Simulation summary

crystal  space group  functional  volume [Å³/atom]
Ag12Sn3Sb  Pmm2  GGA-PBEsol  18